DFT results

[harmonic transition-state theory on RPBE//rev-vdW-DF2] CH3C* dissociation into CH3* and C* on Si-terminated HfSi(210), cell axes b < c < a (remark: the surface itself rearranges): log10 of the reverse rate constant in s⁻¹ at 300 °C, per site at unit coverages = 6.4
[harmonic transition-state theory on optB88-vdW//rev-vdW-DF2] reaction Ti(cyclo[CCHCHCHCH])Cl3* → TiCl3* + cyclo[CCHCHCHCH]* on Si-terminated C49-TiSi2(021) (axes a < c < b) (remark: the same calculation in rev-vdW-DF2 missed its lab check on barriers; the surface itself rearranges; the saddle has no imaginary mode on a rigid slab; a much lower path may exist; DFT didn't follow the whole path): log10 of the reverse rate constant in s⁻¹ at 300 °C, per site at unit coverages = 4.9
[harmonic transition-state theory on r2SCAN+rVV10//rev-vdW-DF2] the reaction Al(C2H5)(Cp)* → Al(Cp)* + C2H5* on Al/Ir-terminated IrAl(110) (remark: the same calculation in rev-vdW-DF2 missed its lab check on barriers; the barrier may be far too high, as the top wasn't joined to the reactant; no saddle, as the path falls straight to the products): log10 of the reverse rate constant in s⁻¹ at 300 °C, per site at unit coverages = 3.7
[harmonic transition-state theory on RPBE//rev-vdW-DF2] dissociation of adsorbed CH3CH2OH into adsorbed CH3CHOH and H on CH2CHCH2-precovered Ru(0001) (2.9 CH2CHCH2 per nm²), simulation cell of 1.02 nm² in the surface plane: log10 of the reverse rate constant in s⁻¹ at 300 °C, per site at unit coverages = 6.3
[harmonic transition-state theory on RPBE//rev-vdW-DF2] dissociation of adsorbed CH3CH2OH into adsorbed CH3CHOH and H on (CH3)3CN-precovered Mo(110) (2.9 (CH3)3CN per nm²), simulation cell of 1.75 nm² in the surface plane: log10 of the reverse rate constant in s⁻¹ at 300 °C, per site at unit coverages = 4.2
[harmonic transition-state theory on rev-vdW-DF2] Co(CO)2(ads) → Co(CO)(ads) + CO(ads) on Co(0001) (remark: this method missed its lab check on barriers; a ligand is bound by another atom than usual): log10 of the reverse rate constant in s⁻¹ at 300 °C, per site at unit coverages = 11.6